When CaCuSn2 (Cmcm, #63) is calculated with r²SCAN, the states at Fermi level with spin-orbit coupling is 0.32 per eV per atom.
When Hf3PdC (Cmcm, #63) is calculated with r²SCAN, the field gradient Vzz (Pd) is 11.2 ×10²¹ V/m², the field gradient's asymmetry (Pd) is 0.46, the quadrupole coupling size (Pd) is 178 MHz, the highest NQR line (Pd) is 51.4 MHz, the field gradient Vzz (C) is 0.40 ×10²¹ V/m² and the field gradient's asymmetry (C) is 0.47.
When Rb2CaCe2S6 (C2/m, #12) is calculated with r2SCAN+rVV10 shifted to the HSE06 gap, the calculated onset above band gap is 0.21 eV, the onset of direct absorption at 10 per μm is 2.77 eV, the direct absorption at 589 nm is 0.00 per μm and the efficiency of an ideal solar cell 0.5 μm thick by direct absorption is 8.7 %.
We ran r²SCAN on Y2Zn5Si (Cmcm, #63) and found that its elastic constant (C11) is 173 GPa, its elastic constant (C12) is 42.1 GPa, its elastic constant (C13) is 52.8 GPa, its elastic constant (C22) is 185 GPa, its elastic constant (C23) is 37.0 GPa and its elastic constant (C33) is 186 GPa.
We ran r²SCAN on Zr4TaGa3 (I4/mcm) and found that its nearest neighbours (Ga–Ga) is 2.68 Å, its nearest neighbours (Ta–Ta) is 2.68 Å, its nearest neighbours (Ta–Ga) is 2.74 Å and its nearest neighbours (Zr–Ga) is 2.87 Å.
When PdC10N2H8Cl4 (P-1, #2) is calculated with r2SCAN+rVV10, the electron mass (at 25° from [1−10]) is 7.0 m_e, the electron mass (at 19° from [110]) is 9.6 m_e and the electron mass (at 13° from the normal to the ab plane) is 26 m_e.
We ran r²SCAN on Ca2PtGe (P2_1/m, #11) and found that its colour CIELAB (L*) is 72, its colour CIELAB (a*) is 0.00, its colour CIELAB (b*) is 16 and its colour CIELAB (C*) is 16.
When MnFeCo2 (P4/mmm, #123) is calculated with r²SCAN, the permittivity at 633 nm (ε1) is 3.2 and the permittivity at 633 nm (ε2) is 23.
We ran r²SCAN on SrIr2O6 (P-31m, #162) and found that its quadrupole coupling size (O) is 4.10 MHz and its highest NQR line (O) is 1.13 MHz.
We ran r²SCAN on BaIn(BF4)F2 (P1, #1) and found that its electrons per atom (filled shells, Ba 5p) is 5.9, its band centre from the valence band top (filled shells, Ba 5p) is -11.49 eV, its electrons per atom (filled shells, In 5s) is 1.8, its band centre from the valence band top (filled shells, In 5s) is -1.18 eV, its electrons per atom (filled shells, In 5p) is 0.5 and its band centre from the valence band top (filled shells, In 5p) is -3.00 eV.
We ran r²SCAN on TaNb14W (Cmmm, #65) and found that its states at Fermi level with spin-orbit coupling is 1.28 per eV per atom and its cohesive energy with spin-orbit coupling is 6.50 eV/atom.
When Rb2AgAmBr6 (C2/m, #12) is calculated with r2SCAN+rVV10, the energy above hull is 42 meV/atom, the cohesive energy is 3.27 eV/atom, the density is 4.86 g/cm³ and the formation energy with spin-orbit coupling is -1.636 eV/atom.